At the DFT (PBEsol) level, neutral Sb_Y (next to 3 Sb and 3 Te) in Y₈Sb₃PTe₄ [R-3m] (pure-element reservoirs, 32-atom supercell) shows a defect formation energy of 3.31 eV.
At the HSE06 hybrid DFT level, neutral Rh_Pt in Fe₄RhPt [F-43m] (pure-element reservoirs, 24-atom supercell) (remark: doubtful: it includes the strain energy of another functional's geometry) shows a defect formation energy of 0.53 eV.
According to r²SCAN+D3(BJ)-ATM+SOC, a neutral Sb vacancy in Ca4Au3Sb [I4/mmm] (32-atom cell, from the pure elements) (remark: doubtful: it includes the strain energy of another functional's geometry) has a defect formation energy of 2.36 eV.
According to HSE06+D3(BJ), neutral Se_Pt (site 1 of 3) in Sn₂Pt₃SSe₉ [P3m1] (pure-element reservoirs, 45-atom supercell) (remark: doubtful: it includes the strain energy of another functional's geometry) has a defect formation energy of 2.21 eV.
At the r2SCAN meta-GGA level, neutral Vac_Bi in Sr₄Bi₂Sb [I-42d] (pure-element reservoirs, 28-atom supercell) shows a defect formation energy of 0.56 eV.
According to r²SCAN+D3(BJ), neutral As_Ga (site 2 of 2) in Ga₄Al₃As₇ [P1] (pure-element reservoirs, 42-atom supercell) (remark: doubtful: it includes the strain energy of another functional's geometry) has a defect formation energy of 2.33 eV.
At the PET-OMat-S (machine-learned potential) level, neutral Sb_In (next to 4 Sb) in In₂Al₂AsSb₃ [P3m1] (pure-element reservoirs, 32-atom supercell) shows a defect formation energy of 1.11 eV.
At the rev-vdW-DF2 level, a neutral In vacancy (site 1 of 2) in In3AlAs4 [I-42m] (40-atom cell, from the pure elements) (remark: doubtful: it includes the strain energy of another functional's geometry) shows a defect formation energy of 3.10 eV.